| Compound | Symmetry | Case | Method | Remark | Result | experimental value |
|---|---|---|---|---|---|---|
| Mg3Ag2LiY3 | Amm2, orthorhombic | - | PET-OMAD-S (machine-learned potential) | - | softest optical mode frequency at q = 0 (negative if unstable) -81.95 1/cm | - |
| Y2HfTiO7 | Cm | - | SevenNet-l3i5+D3(BJ) (machine-learned potential) | - | softest optical mode frequency at q = 0 (negative if unstable) 82.67 1/cm | - |
| MoTaN2 | P-6m2, hexagonal | - | PBEsol | - | softest optical mode frequency at q = 0 (negative if unstable) 158.7 1/cm | - |
| Sc5B2N7 | R3m | - | PET-OMat-S (machine-learned potential) | - | softest optical mode frequency at q = 0 (negative if unstable) -306.9 1/cm | - |
| rhombohedral Sb | - | at 4 GPa | PBE | - | softest optical mode frequency at q = 0 (negative if unstable) 80.80 1/cm | - |
| WTaSi2 | R-3m, rhombohedral | - | PET-OMAD-S (machine-learned potential) | doubtful: it relaxed to a cell whose proportions differ from the given one's by over 8% | softest optical mode frequency at q = 0 (negative if unstable) 112.4 1/cm | - |
| VTaN2 | Amm2, orthorhombic | - | MACE-MPA-0 (machine-learned potential) | - | softest optical mode frequency at q = 0 (negative if unstable) 92.18 1/cm | - |
| LaTaO4 | P2/c | +1% uniaxial strain along [001], other dimensions held | PET-OMat-S (machine-learned potential) | - | softest optical mode frequency at q = 0 (negative if unstable) 94.71 1/cm | - |
| ordered Sn0.5Ge0.25Si0.25O2 | I-4, tetragonal | - | MACE-MPA-0 (machine-learned potential) | - | softest optical mode frequency at q = 0 (negative if unstable) 90.13 1/cm | - |
| CdAg2 | I4/mmm, tetragonal | +0.75% (001) biaxial strain | PBEsol | - | softest optical mode frequency at q = 0 (negative if unstable) 124.4 1/cm | - |
| ZrS2 | - | 2D sheet, +1.5% uniaxial strain along the shortest lattice vector | LDA | - | softest optical mode frequency at q = 0 (negative if unstable) 162.2 1/cm | - |
| Sn2ZrBa3O9 | P4/mmm, tetragonal | -1.2% (001) biaxial strain | PBE | - | softest optical mode frequency at q = 0 (negative if unstable) 74.51 1/cm; relative permittivity εr (electronic contribution, averaged over directions) 4.795; directionally averaged long-wavelength refractive index 2.190 | - |
| Cd2SSe | P63mc | on the lattice of Hg2SSe | PBE | - | softest optical mode frequency at q = 0 (negative if unstable) 29.83 1/cm | - |
| β-MoGe2 | - | - | CHGNet 0.3.0 (machine-learned potential) | - | softest optical mode frequency at q = 0 (negative if unstable) -56.89 1/cm | - |
| AlGa3Sb3As | Cm | - | PBEsol | - | softest optical mode frequency at q = 0 (negative if unstable) 43.53 1/cm | - |
| GaNi2Ru | Fm-3m, cubic | - | PBEsol | - | softest optical mode frequency at q = 0 (negative if unstable) 151.1 1/cm | - |
| AlGaInSb3 | P3m1, trigonal | - | MACE-MPA-0+D3(BJ) (machine-learned potential) | - | softest optical mode frequency at q = 0 (negative if unstable) 34.69 1/cm | - |
| α-AlLiO2 | R-3m, rhombohedral | -0.5% (0001) biaxial strain | PBEsol | - | softest optical mode frequency at q = 0 (negative if unstable) 261.2 1/cm; relative permittivity εr (electronic contribution, averaged over directions) 3.105 | - |
| TiPtSi | F-43m | -0.8% biaxial strain in the (001) plane | PBE | - | softest optical mode frequency at q = 0 (negative if unstable) 250.3 1/cm; relative permittivity εr (electronic contribution, averaged over directions) 18.15; directionally averaged long-wavelength refractive index 4.260 | - |
| wurtzite BN | - | - | PBEsol | - | softest optical mode frequency at q = 0 (negative if unstable) 469.6 1/cm; relative permittivity εr (electronic contribution, averaged over directions) 4.577 | BN (cubic, F-43m): electronic permittivity = 4.5 (300 K) |
| quartz (SiO2) | P3221, trigonal | - | PBEsol | - | softest optical mode frequency at q = 0 (negative if unstable) 121.8 1/cm; relative permittivity εr (electronic contribution, averaged over directions) 2.482 | electronic permittivity = 2.4 (α-quartz) |
| wurtzite AlP | - | -1.2% (11-20) biaxial strain | MACE-MPA-0+D3(BJ) (machine-learned potential) | - | softest optical mode frequency at q = 0 (negative if unstable) 98.95 1/cm | - |
| AlIn2P2Sb | I-4m2, tetragonal | +0.75% (001) biaxial strain | r2SCAN | - | softest optical mode frequency at q = 0 (negative if unstable) 49.43 1/cm | - |
| Cd2MgPAs | P3m1, trigonal | uniaxial strain ε = +1.2% along [11-20] | PBEsol | - | softest optical mode frequency at q = 0 (negative if unstable) 71.46 1/cm | - |